{"compound": "VTe3", "space_group": "P21/m", "method": "rev-vdW-DF2", "enthalpy of formation [eV atom⁻¹]": -0.2}
{"compound": "MgTaPt2", "system": "(110) film, about 12 Å thick", "method": "HSE06", "workfunction [eV]": 4.5}
{"compound": "Mg8Ag6Sn", "space_group": "R-3", "system": "(10-11) surface, 12.8 Å film", "method": "LDA", "remark": "doubtful: it includes the strain energy of another functional's geometry", "E_surf [J m⁻²]": 1.1}
{"compound": "In8As7Sb", "space_group": "P-4m2", "system": "neutral As vacancy defect (site 1 of 3), 32-atom cell, from the pure elements", "method": "HSE06", "remark": "doubtful: it includes the strain energy of another functional's geometry", "formation energy E_f [eV]": 3.2}
{"compound": "Pt2CuZn", "space_group": "R-3m", "system": "(11-20) slab, 5.5 Å film", "method": "GGA-PBEsol", "workfunction [eV]": 4.8}
{"compound": "Ta8W", "space_group": "I4/mmm", "system": "(100) surface, 4.9 Å film", "method": "r²SCAN", "calculated band gap [eV]": 0.0}
{"compound": "MoPO4F", "space_group": "C2/c", "method": "HSE06", "largest single-site spin moment (m_max) [μB]": 1.726}
{"compound": "YScSe2O6F2", "space_group": "Pm", "method": "SevenNet-0 (machine-learned potential)", "bulk modulus [GPa]": 63}
{"compound": "MgNiSi", "space_group": "Pnma", "system": "(110) slab, 10.1 Å film", "method": "LDA", "workfunction [eV]": 4.4}
{"compound": "L12 Pu3Ga", "system": "(111) slab, 5.1 Å film", "method": "EV93", "remark": "not the ground state", "total magnetic moment per atom [μB/atom]": 4.6}
{"compound": "NaRhS2", "space_group": "P-3m1", "system": "(11-20) surface, 9.0 Å film", "method": "GGA-PBEsol", "E_surf [J m⁻²]": 1.1}
{"compound": "ScPdGa", "space_group": "P-6m2", "system": "(11-20) slab, 13.1 Å film", "method": "HSEsol", "workfunction [eV]": 4.4}
{"compound": "Ru5Pt4", "space_group": "I4/mmm", "system": "Au-for-Pt substitution, 1 in 12", "method": "r²SCAN", "substitution energy E_sub [eV]": 1.0}
{"compound": "Hf2Zr3C2N3", "space_group": "I4/mmm", "system": "(110) slab, 9.2 Å film", "method": "HSE06", "calculated band gap [eV]": 0.0}
{"compound": "Co2Ni3Al3", "space_group": "Amm2", "method": "GGA-PBEsol", "atomic volume [Å³ per atom]": 11}
{"compound": "V5MoSi2", "space_group": "P-4m2", "system": "Ti-for-vanadium substitution (site 1 of 2), 1 in 20", "method": "r2SCAN+rVV10", "substitution energy E_sub [eV]": 0.3}